Computed values

- Sn3N4 (P31c), S substituting for N (site 4 of 4), 1 in 16: PBE (remark: doubtful: it includes the strain energy of another functional's geometry) substitution energy -0.4 eV
- hexagonal H4AsF (#186), Se incorporated on the F sublattice, 1 in 6: RPBE (remark: doubtful: it includes the strain energy of another functional's geometry) substitution energy 4.3 eV
- orthorhombic Mg5ZnO6 (#65), Au incorporated on the Mg sublattice (site 3 of 3), 1 in 20: PBEsol substitution energy 7.8 eV
- In3Al2N5 (R3m), Sn substituting for In (site 2 of 3), 1 in 12: PBE (remark: doubtful) substitution energy 0.5 eV